ZrNaAsO5 [No. 15] by r²SCAN -> volumetric mass density 4.112 g/cm3, average nearest-neighbor distance ⟨d_NN⟩ 1.837 angstrom, unit cell dimension a 7.015 angstrom, length of lattice vector b 9.042 angstrom, c-axis length 7.524 angstrom, ∠(a, c) of the conventional cell 114.4 deg
SnSc3 [No. 194], lattice fixed to that of Ti3Sn by CHGNet 0.3.0 (machine-learned potential) -> lowest optical phonon frequency at Γ (imaginary shown as negative) 75.91 1/cm
Sr5MgS6 [C2/m], -2.4% uniaxial strain along [010] by PBEsol (remark: without LO-TO splitting) -> highest Γ-point phonon frequency 265 1/cm
K2AuBr2Cl2 [Cmmm], -1.5% biaxial strain in the (001) plane, other dimensions held by PET-OMAD-S (machine-learned potential) (remark: without LO-TO splitting) -> highest Γ-point phonon frequency 280 1/cm
BiSeBr [No. 186], +2.25% isotropic strain within the (0001) plane by vdW-DF3-opt1 -> strain energy per atom 5.484 meV atom⁻¹, mean biaxial stress (tension positive) 1.312 GPa
VYOSe2 [No. 12], at 10 gigapascals by PBEsol+SOC -> theoretical bandgap energy 0.0 eV
ZrSbSe [No. 71] by HSE06 -> theoretical bandgap energy 0.0 eV
Li2CuGaF6 [C2/m] by PBEsol -> electron effective mass 0.85 m₀